DFT-r2SCAN gives ordered Zr₁.₅Ti₁.₅C₂ in C2, No. 5 a bulk resistivity at room temperature of 97.6 μΩ-cm.

DFT-r2SCAN gives VCu₃ in Fm3̄m, No. 225 a mean density of states in a window of roughly ±0.2 eV centred on EF of 0.538 states/eV per atom and an average vF of 2.918 10⁵ m/s.

MACE-MPA-0 (machine-learned potential) gives CsRbLa₂O₄ in P6̄m2, No. 187 a volume per atom of 20.9 A^3/atom.

DFT (LDA) gives ZrPtIn in F4̄3m, No. 216 an incompressibility of 145 GPa.